Calculated properties

crystal  symmetry  theory  result
RuRh₈  I4/mmm, no. 139  DFT-r2SCAN  clean-limit λL (r2SCAN, SOC-corrected where applicable) 35 nm; intrinsic coherence length ξ0 (r²SCAN, SOC-corrected where applicable) 3776 nm; product λ⟨ω²⟩ of EPC constant and mean square phonon frequency in r2SCAN, with any SOC correction 176 meV²; Allen–Dynes logarithmic average frequency 21.6 meV
FeB-type YCu  Pnma  DFT-r2SCAN  clean-limit λL (r2SCAN, SOC-corrected where applicable) 76 nm; intrinsic coherence length ξ0 (r²SCAN, SOC-corrected where applicable) 1530 nm; product λ⟨ω²⟩ of EPC constant and mean square phonon frequency in r2SCAN, with any SOC correction 78 meV²; Allen–Dynes logarithmic average frequency 11.9 meV
SrCoGa₄  Pmma, no. 51  DFT-r2SCAN  clean-limit λL (r2SCAN, SOC-corrected where applicable) 63 nm; intrinsic coherence length ξ0 (r²SCAN, SOC-corrected where applicable) 1083 nm; product λ⟨ω²⟩ of EPC constant and mean square phonon frequency in r2SCAN, with any SOC correction 126 meV²; logarithmic moment ω_log of the Eliashberg spectral function at the r2SCAN level, after any spin-orbit correction 13.9 meV
Sc₂RuSi₂  C2/m, no. 12  DFT-r2SCAN  clean-limit λL (r2SCAN, SOC-corrected where applicable) 114 nm; intrinsic coherence length ξ0 (r²SCAN, SOC-corrected where applicable) 377 nm; product λ⟨ω²⟩ of EPC constant and mean square phonon frequency in r2SCAN, with any SOC correction 301 meV²; Allen–Dynes logarithmic average frequency 22.1 meV
Ba₂Zn  I4/mmm, no. 139  DFT-r2SCAN  clean-limit λL (r2SCAN, SOC-corrected where applicable) 68 nm; intrinsic coherence length ξ0 (r²SCAN, SOC-corrected where applicable) 757 nm; product λ⟨ω²⟩ of EPC constant and mean square phonon frequency in r2SCAN, with any SOC correction 36 meV²; logarithmic moment ω_log of the Eliashberg spectral function at the r2SCAN level, after any spin-orbit correction 7.6 meV
Zr2O  P-3m1  DFT-r2SCAN  clean-limit λL (r2SCAN, SOC-corrected where applicable) 54 nm; intrinsic coherence length ξ0 (r²SCAN, SOC-corrected where applicable) 3822 nm; product λ⟨ω²⟩ of EPC constant and mean square phonon frequency in r2SCAN, with any SOC correction 294 meV²; Allen–Dynes logarithmic average frequency 24.3 meV
Sc₂MgGa₂  P4/mbm, no. 127  DFT-r2SCAN  clean-limit λL (r2SCAN, SOC-corrected where applicable) 67 nm; intrinsic coherence length ξ0 (r²SCAN, SOC-corrected where applicable) 978 nm; product λ⟨ω²⟩ of EPC constant and mean square phonon frequency in r2SCAN, with any SOC correction 164 meV²; logarithmic moment ω_log of the Eliashberg spectral function at the r2SCAN level, after any spin-orbit correction 17.6 meV; depairing current density Jd of the defect-free crystal 2.3 MA/cm²
Zr₂BS  P6₃/mmc, no. 194  DFT-r2SCAN  clean-limit λL (r2SCAN, SOC-corrected where applicable) 57 nm; intrinsic coherence length ξ0 (r²SCAN, SOC-corrected where applicable) 1629 nm; product λ⟨ω²⟩ of EPC constant and mean square phonon frequency in r2SCAN, with any SOC correction 534 meV²; Allen–Dynes logarithmic average frequency 28.2 meV
Dy₄GaS₂  Cmcm, no. 63  DFT-r2SCAN  clean-limit λL (r2SCAN, SOC-corrected where applicable) 99 nm; intrinsic coherence length ξ0 (r²SCAN, SOC-corrected where applicable) 648 nm; product λ⟨ω²⟩ of EPC constant and mean square phonon frequency in r2SCAN, with any SOC correction 102 meV²; logarithmic moment ω_log of the Eliashberg spectral function at the r2SCAN level, after any spin-orbit correction 9.9 meV
CaNiGe₂  Cmcm, no. 63  DFT-r2SCAN  clean-limit λL (r2SCAN, SOC-corrected where applicable) 48 nm; intrinsic coherence length ξ0 (r²SCAN, SOC-corrected where applicable) 1356 nm; product λ⟨ω²⟩ of EPC constant and mean square phonon frequency in r2SCAN, with any SOC correction 128 meV²; logarithmic moment ω_log of the Eliashberg spectral function at the r2SCAN level, after any spin-orbit correction 14.1 meV
LaPd₂Al₃  P6/mmm, no. 191  DFT-r2SCAN  clean-limit λL (r2SCAN, SOC-corrected where applicable) 42 nm; intrinsic coherence length ξ0 (r²SCAN, SOC-corrected where applicable) 1302 nm; product λ⟨ω²⟩ of EPC constant and mean square phonon frequency in r2SCAN, with any SOC correction 169 meV²; logarithmic moment ω_log of the Eliashberg spectral function at the r2SCAN level, after any spin-orbit correction 15.8 meV; thermodynamic critical magnetic field at 0 K 5 mT
YCoAl₂  Cmcm, no. 63  DFT-r2SCAN  clean-limit λL (r2SCAN, SOC-corrected where applicable) 64 nm; intrinsic coherence length ξ0 (r²SCAN, SOC-corrected where applicable) 483 nm; product λ⟨ω²⟩ of EPC constant and mean square phonon frequency in r2SCAN, with any SOC correction 241 meV²; logarithmic moment ω_log of the Eliashberg spectral function at the r2SCAN level, after any spin-orbit correction 19.2 meV